Relaxed structures from a DFT study of interstitial Na at the 30° Shockley partial in C (Fd-3m)

They can include metastable forms and reference structures, such as a clean host or a free molecule. Learned potentials proposed many of the starting structures, and made any amorphous part.

The defect in the dipole's cell (C576Na, charge -1), relaxed in r2SCAN:
577
Lattice="13.4648 -12.3769 0.6472 12.7765 12.3769 -0.4994 0 0 10.0687" pbc="T T T"
C 15.177 3.866 -0.062
C 7.869 4.339 -0.129
C 16.617 4.392 -0.097
C 7.875 5.889 -0.124
C 16.61 5.92 -0.096
C 9.347 6.411 -0.067
C 18.056 6.435 -0.139
C 9.402 1.777 -0.019
C 10.847 2.306 -0.017
C 10.817 3.845 -0.046
C 12.27 4.366 -0.04
C 12.264 5.906 -0.038
C 13.716 6.423 -0.042
C 9.369 7.959 -0.031
C 13.728 7.962 -0.02
C 10.838 8.476 0.001
C 15.176 8.474 -0.036
C 15.2 10.012 0.004
C 8.114 -0.294 0.132
C 9.505 0.234 0.072
C 10.886 10.023 0.061
C 12.347 10.543 0.065
C 8.139 -1.855 0.201
C 18.413 -4.359 0.325
C 6.737 -3.941 0.306
C 6.735 -2.455 0.3
C 5.282 -4.427 0.369
C 19.919 -3.906 0.486
C 20.019 -2.452 0.543
C 3.855 -1.858 0.474
C 3.886 -0.28 0.568
C 2.506 0.253 0.634
C 21.468 -1.881 0.752
C 25.883 -0.264 0.783
C 24.462 0.263 0.824
C 2.63 1.818 0.751
C 4.131 2.319 0.813
C 4.164 3.866 0.874
C 21.572 -0.233 0.968
C 21.668 2.383 0.99
C 21.683 3.908 1
C 5.648 4.357 0.997
C 20.233 1.898 1.098
C 17.349 3.882 1.137
C 18.787 4.41 1.087
C 18.784 5.931 1.091
C 7.144 6.414 1.114
C 6.026 -0.437 1.203
C 15.999 0.27 1.248
C 7.183 1.742 1.163
C 15.942 1.815 1.205
C 8.64 2.288 1.198
C 13.032 2.314 1.243
C 17.37 2.345 1.152
C 8.613 3.833 1.164
C 13.003 3.854 1.22
C 10.076 4.357 1.198
C 14.448 4.374 1.203
C 10.073 5.902 1.202
C 14.441 5.911 1.204
C 11.535 6.419 1.223
C 15.887 6.428 1.179
C 15.893 7.958 1.196
C 14.57 -0.253 1.289
C 18.896 -0.229 1.275
C 11.651 0.25 1.318
C 11.59 1.793 1.259
C 11.551 7.963 1.252
C 13.011 8.479 1.257
C 13.047 10.023 1.305
C 14.5 10.539 1.295
C 11.748 -10.544 1.394
C 13.207 -10.027 1.394
C 13.241 -8.483 1.431
C 14.705 -7.971 1.448
C 11.789 -4.375 1.438
C 13.236 -3.857 1.422
C 13.197 -2.316 1.375
C 17.629 -2.304 1.421
C 10.282 -1.818 1.406
C 14.643 -1.797 1.35
C 10.222 -0.274 1.351
C 7.346 0.201 1.353
C 10.351 -7.961 1.466
C 10.355 -6.428 1.473
C 14.718 -6.426 1.462
C 7.457 -5.937 1.549
C 11.802 -5.913 1.453
C 16.184 -5.913 1.494
C 7.451 -4.417 1.548
C 16.179 -4.364 1.472
C 8.885 -3.884 1.487
C 17.646 -3.845 1.516
C 8.858 -2.346 1.456
C 6.01 -1.909 1.549
C 19.113 -1.815 1.509
C 20.224 0.431 1.503
C 19.129 -6.456 1.65
C 4.56 -3.914 1.655
C 4.576 -2.391 1.674
C 20.621 -4.422 1.786
C 4.739 0.215 1.8
C 22.108 -3.903 1.88
C 1.787 -0.269 1.876
C 0.368 0.26 1.917
C 22.171 -2.354 1.972
C 23.644 -1.835 1.992
C 23.754 -0.262 2.081
C 4.866 1.767 2.068
C 22.373 0.272 2.152
C 22.391 1.854 2.206
C 6.387 2.246 2.315
C 19.497 2.453 2.334
C 6.389 3.821 2.307
C 19.5 3.939 2.332
C 20.958 4.423 2.28
C 18.081 1.86 2.401
C 7.866 4.344 2.392
C 16.619 4.389 2.414
C 7.867 5.906 2.396
C 16.612 5.919 2.416
C 18.058 6.434 2.376
C 16.71 -0.234 2.522
C 13.826 0.26 2.545
C 18.097 0.31 2.456
C 9.393 1.775 2.499
C 13.771 1.803 2.502
C 10.844 2.303 2.5
C 15.206 2.326 2.47
C 10.815 3.845 2.47
C 15.179 3.865 2.451
C 12.269 4.365 2.475
C 12.263 5.906 2.477
C 9.34 6.418 2.455
C 13.716 6.424 2.473
C 9.354 7.969 2.491
C 13.73 7.964 2.495
C 10.828 8.48 2.523
C 15.181 8.477 2.478
C 15.213 10.018 2.518
C 13.914 -10.549 2.64
C 15.375 -2.307 2.627
C 12.452 -1.805 2.627
C 16.812 -1.784 2.614
C 12.396 -0.261 2.576
C 9.465 0.236 2.602
C 10.869 10.026 2.584
C 12.337 10.544 2.589
C 11.049 -10.015 2.679
C 15.388 -10.032 2.663
C 11.071 -8.476 2.708
C 15.427 -8.488 2.711
C 12.522 -7.965 2.699
C 12.53 -6.425 2.709
C 9.628 -5.919 2.744
C 13.985 -5.911 2.711
C 9.617 -4.388 2.732
C 13.973 -4.37 2.693
C 11.055 -3.866 2.697
C 15.426 -3.85 2.699
C 11.02 -2.326 2.66
C 8.117 -1.837 2.722
C 8.022 -0.303 2.659
C 16.903 -7.983 2.763
C 8.184 -6.438 2.784
C 16.917 -6.429 2.781
C 18.39 -4.351 2.847
C 6.718 -3.899 2.827
C 6.701 -2.354 2.821
C 18.39 -5.917 2.862
C 5.28 -4.418 2.886
C 19.821 -2.24 2.949
C 19.86 -3.821 2.975
C 3.89 -1.856 2.987
C 3.992 -0.299 3.071
C 2.554 0.249 3.133
C 21.381 -1.787 3.198
C 20.247 0.427 3.164
C 25.876 -0.263 3.314
C 2.642 1.814 3.262
C 4.137 2.313 3.325
C 21.569 -0.232 3.363
C 24.457 0.264 3.354
C 4.168 3.866 3.389
C 20.242 1.905 3.517
C 21.671 2.394 3.487
C 21.684 3.914 3.512
C 5.65 4.361 3.513
C 18.783 4.42 3.613
C 18.782 5.936 3.616
C 7.126 6.455 3.624
C 18.901 -0.187 3.687
C 7.161 1.734 3.689
C 15.931 1.824 3.726
C 8.634 2.281 3.715
C 17.357 2.364 3.671
C 8.61 3.826 3.677
C 13.002 3.855 3.734
C 17.342 3.893 3.659
C 10.076 4.353 3.713
C 14.447 4.375 3.717
C 10.073 5.9 3.715
C 14.44 5.911 3.719
C 11.537 6.418 3.737
C 15.885 6.428 3.694
C 15.892 7.956 3.713
C 14.552 -0.248 3.812
C 11.653 0.251 3.824
C 15.975 0.279 3.772
C 11.59 1.793 3.771
C 13.03 2.315 3.756
C 11.553 7.962 3.764
C 13.014 8.478 3.769
C 13.053 10.022 3.815
C 14.506 10.539 3.806
C 11.748 -10.543 3.916
C 13.206 -10.025 3.914
C 13.24 -8.482 3.95
C 13.229 -3.857 3.939
C 13.183 -2.315 3.892
C 17.573 -2.255 3.924
C 10.283 -1.817 3.915
C 14.614 -1.795 3.867
C 10.228 -0.273 3.857
C 7.268 0.2 3.937
C 10.351 -7.958 3.982
C 14.704 -7.969 3.967
C 10.355 -6.427 3.99
C 14.716 -6.424 3.98
C 11.801 -5.913 3.97
C 16.182 -5.907 4.014
C 11.786 -4.375 3.955
C 16.174 -4.355 3.994
C 8.886 -3.883 3.998
C 17.641 -3.815 4.038
C 8.86 -2.346 3.967
C 18.954 -1.654 3.965
C 7.456 -5.935 4.058
C 7.451 -4.417 4.055
C 19.126 -6.443 4.165
C 4.556 -3.917 4.176
C 4.566 -2.398 4.21
C 5.984 -1.905 4.16
C 20.596 -4.321 4.313
C 22.078 -3.865 4.393
C 1.8 -0.269 4.382
C 4.659 0.221 4.383
C 0.382 0.26 4.422
C 22.07 -2.321 4.481
C 23.597 -1.818 4.504
C 5.969 -0.433 4.526
C 23.692 -0.254 4.602
C 4.845 1.776 4.596
C 22.246 0.285 4.657
C 22.349 1.85 4.719
C 6.38 2.256 4.834
C 19.521 2.368 4.837
C 6.386 3.823 4.821
C 19.516 3.906 4.842
C 20.959 4.42 4.795
C 18.156 0.357 4.936
C 18.086 1.871 4.91
C 7.867 4.342 4.896
C 16.612 4.401 4.93
C 7.872 5.898 4.898
C 16.608 5.924 4.933
C 18.055 6.438 4.893
C 16.719 -0.217 5.021
C 9.402 1.776 5.013
C 13.761 1.807 5.019
C 10.847 2.305 5.015
C 15.194 2.335 4.986
C 10.817 3.845 4.986
C 15.173 3.871 4.968
C 12.27 4.365 4.991
C 12.264 5.905 4.993
C 9.344 6.417 4.959
C 13.716 6.422 4.989
C 9.363 7.969 4.994
C 13.729 7.961 5.012
C 10.836 8.48 5.027
C 15.176 8.473 4.996
C 15.201 10.012 5.036
C 15.342 -2.299 5.139
C 12.439 -1.804 5.144
C 16.764 -1.771 5.11
C 12.382 -0.259 5.094
C 9.505 0.234 5.105
C 13.807 0.264 5.062
C 10.881 10.027 5.081
C 12.346 10.544 5.089
C 13.92 -10.548 5.154
C 11.033 -10.022 5.195
C 15.392 -10.033 5.177
C 11.064 -8.479 5.225
C 15.428 -8.488 5.226
C 12.519 -7.967 5.216
C 12.527 -6.427 5.226
C 13.982 -5.912 5.229
C 9.613 -4.386 5.25
C 13.965 -4.37 5.211
C 11.051 -3.865 5.214
C 15.413 -3.847 5.215
C 11.012 -2.325 5.178
C 8.14 -1.855 5.234
C 8.114 -0.294 5.165
C 16.904 -7.983 5.279
C 8.181 -6.434 5.301
C 16.918 -6.426 5.298
C 9.626 -5.918 5.261
C 6.737 -3.941 5.34
C 6.735 -2.455 5.334
C 18.393 -5.911 5.381
C 5.282 -4.425 5.402
C 18.397 -4.33 5.379
C 3.856 -1.858 5.507
C 19.887 -3.831 5.614
C 3.887 -0.28 5.601
C 2.507 0.253 5.668
C 21.411 -1.78 5.826
C 25.886 -0.263 5.814
C 2.631 1.818 5.785
C 4.131 2.319 5.847
C 21.511 -0.222 5.934
C 24.465 0.265 5.852
C 4.165 3.865 5.908
C 21.663 2.393 6.015
C 21.681 3.915 6.032
C 5.649 4.354 6.028
C 20.218 1.923 6.102
C 18.781 4.426 6.12
C 18.781 5.939 6.126
C 7.157 6.392 6.137
C 20.025 -2.362 6.213
C 6.026 -0.437 6.237
C 18.804 -0.115 6.2
C 7.184 1.741 6.196
C 15.921 1.836 6.236
C 8.642 2.287 6.229
C 17.346 2.39 6.176
C 8.615 3.829 6.192
C 17.336 3.906 6.169
C 10.078 4.355 6.228
C 14.446 4.377 6.237
C 10.077 5.9 6.23
C 14.44 5.912 6.238
C 15.886 6.429 6.213
C 15.893 7.958 6.23
C 14.54 -0.243 6.32
C 15.957 0.294 6.272
C 11.588 1.793 6.293
C 13.029 2.316 6.276
C 13.001 3.855 6.253
C 11.538 6.418 6.253
C 11.556 7.963 6.28
C 13.014 8.478 6.286
C 13.051 10.023 6.332
C 14.502 10.539 6.326
C 11.75 -10.542 6.426
C 13.208 -10.026 6.427
C 13.172 -2.314 6.41
C 17.463 -2.261 6.385
C 10.282 -1.816 6.44
C 14.594 -1.791 6.382
C 10.221 -0.274 6.386
C 7.346 0.2 6.386
C 11.649 0.252 6.352
C 20.191 0.446 6.43
C 13.241 -8.483 6.465
C 10.35 -7.958 6.5
C 14.704 -7.97 6.483
C 10.353 -6.427 6.507
C 14.714 -6.426 6.497
C 11.8 -5.913 6.487
C 16.178 -5.911 6.53
C 11.784 -4.375 6.473
C 16.161 -4.36 6.508
C 8.885 -3.882 6.522
C 13.225 -3.857 6.457
C 17.616 -3.821 6.543
C 8.858 -2.346 6.491
C 18.777 -1.583 6.516
C 7.456 -5.933 6.584
C 7.451 -4.415 6.583
C 6.01 -1.909 6.584
C 19.133 -6.462 6.679
C 4.56 -3.914 6.689
C 4.576 -2.391 6.708
C 20.648 -4.47 6.828
C 4.739 0.214 6.834
C 22.132 -3.904 6.904
C 1.788 -0.269 6.909
C 0.369 0.26 6.948
C 22.236 -2.336 6.989
C 23.674 -1.832 7.011
C 23.753 -0.258 7.097
C 22.365 0.277 7.141
C 4.866 1.765 7.102
C 22.389 1.857 7.226
C 6.388 2.243 7.348
C 19.489 2.471 7.349
C 6.391 3.815 7.339
C 20.958 4.428 7.312
C 18.033 0.414 7.409
C 18.053 1.916 7.419
C 19.498 3.95 7.362
C 7.874 4.331 7.42
C 7.882 5.876 7.424
C 18.057 6.436 7.413
C 16.663 -0.201 7.531
C 9.393 1.776 7.534
C 13.767 1.807 7.54
C 10.844 2.303 7.535
C 15.2 2.334 7.508
C 10.816 3.844 7.504
C 15.176 3.87 7.49
C 12.269 4.365 7.51
C 16.616 4.396 7.454
C 12.264 5.906 7.511
C 16.61 5.923 7.455
C 9.352 6.406 7.482
C 13.717 6.423 7.507
C 9.379 7.957 7.518
C 13.73 7.963 7.529
C 15.181 8.476 7.513
C 16.711 -1.773 7.608
C 12.392 -0.258 7.615
C 9.465 0.236 7.637
C 13.819 0.264 7.584
C 10.846 8.475 7.552
C 10.9 10.024 7.61
C 15.213 10.017 7.552
C 12.351 10.542 7.617
C 13.915 -10.549 7.674
C 11.049 -10.015 7.708
C 15.388 -10.033 7.697
C 11.071 -8.476 7.74
C 15.427 -8.489 7.744
C 12.522 -7.965 7.732
C 12.528 -6.426 7.743
C 13.982 -5.912 7.746
C 13.965 -4.371 7.729
C 11.054 -3.865 7.733
C 15.411 -3.848 7.733
C 11.018 -2.325 7.699
C 15.321 -2.301 7.659
C 12.447 -1.803 7.668
C 8.022 -0.303 7.694
C 16.903 -7.985 7.796
C 8.184 -6.435 7.819
C 16.919 -6.431 7.812
C 9.628 -5.918 7.778
C 9.616 -4.387 7.768
C 8.117 -1.836 7.757
C 18.397 -5.925 7.889
C 5.279 -4.417 7.922
C 18.412 -4.362 7.875
C 6.718 -3.898 7.862
C 6.702 -2.354 7.856
C 20.129 -2.441 7.901
C 3.889 -1.857 8.022
C 20.246 0.451 8.043
C 19.94 -3.929 8.051
C 3.991 -0.3 8.106
C 21.513 -1.839 8.241
C 18.872 -1.638 8.164
C 2.553 0.248 8.167
C 25.877 -0.263 8.344
C 21.592 -0.23 8.33
C 2.642 1.813 8.296
C 24.455 0.265 8.381
C 4.136 2.31 8.359
C 4.168 3.861 8.422
C 18.852 -0.139 8.484
C 20.247 1.902 8.517
C 21.674 2.391 8.511
C 21.685 3.913 8.544
C 5.651 4.352 8.545
C 7.161 1.734 8.725
C 17.359 2.365 8.712
C 8.612 3.823 8.715
C 17.344 3.893 8.704
C 10.078 4.351 8.749
C 18.786 4.416 8.651
C 18.783 5.934 8.653
C 7.154 6.402 8.654
C 15.885 6.427 8.732
C 15.891 7.956 8.75
C 17.588 -2.27 8.818
C 15.98 0.282 8.807
C 11.591 1.794 8.809
C 15.933 1.826 8.767
C 8.635 2.28 8.752
C 13.031 2.316 8.795
C 13.002 3.855 8.772
C 14.447 4.376 8.755
C 10.077 5.896 8.751
C 14.44 5.911 8.756
C 11.539 6.416 8.773
C 11.559 7.96 8.802
C 13.016 8.477 8.806
C 14.506 10.539 8.842
C 11.747 -10.543 8.947
C 13.206 -10.026 8.947
C 13.187 -2.315 8.939
C 14.621 -1.793 8.914
C 10.229 -0.272 8.894
C 14.557 -0.248 8.854
C 11.654 0.251 8.863
C 13.056 10.021 8.852
C 13.24 -8.482 8.983
C 10.352 -7.959 9.016
C 14.705 -7.969 9
C 10.355 -6.427 9.025
C 14.718 -6.424 9.013
C 11.801 -5.913 9.005
C 16.187 -5.909 9.044
C 11.787 -4.375 8.992
C 16.181 -4.356 9.019
C 8.886 -3.883 9.034
C 13.231 -3.857 8.978
C 17.661 -3.823 9.043
C 8.86 -2.346 9.003
C 10.284 -1.817 8.953
C 7.268 0.199 8.972
C 7.457 -5.936 9.094
C 7.451 -4.417 9.091
C 19.134 -6.462 9.196
C 4.556 -3.917 9.213
C 4.565 -2.399 9.245
C 5.983 -1.905 9.195
C 20.639 -4.438 9.334
C 22.119 -3.904 9.422
C 1.799 -0.27 9.416
C 4.658 0.221 9.418
C 22.188 -2.349 9.512
C 23.647 -1.832 9.535
C 0.379 0.259 9.456
C 5.969 -0.433 9.561
C 23.702 -0.259 9.631
C 4.844 1.775 9.631
Na 20.159 -0.739 9.724
C 22.261 0.292 9.691
C 22.351 1.85 9.752
C 20.962 4.411 9.83
C 18.115 1.826 9.944
C 6.38 2.256 9.87
C 19.536 2.333 9.874
C 6.387 3.821 9.859
C 19.522 3.888 9.877
C 18.191 0.284 9.963
C 15.203 2.328 10.027
C 16.893 -1.773 10.134
C 12.389 -0.261 10.133
C 16.765 -0.242 10.056
C 13.82 0.26 10.103
C 13.768 1.804 10.058
C 13.918 -10.549 10.188
C 11.035 -10.022 10.229
C 15.391 -10.034 10.212
C 13.977 -4.367 10.244
C 15.439 -3.848 10.249
C 11.016 -2.326 10.216
C 15.41 -2.307 10.176
C 12.448 -1.805 10.185
C 11.065 -8.48 10.259
C 15.428 -8.49 10.26
C 12.521 -7.967 10.25
C 16.904 -7.986 10.312
C 8.182 -6.439 10.336
C 12.53 -6.426 10.26
C 16.921 -6.432 10.329
C 9.627 -5.92 10.296
C 13.988 -5.91 10.263
C 9.614 -4.388 10.285
C 11.053 -3.866 10.251
C 18.395 -5.924 10.406
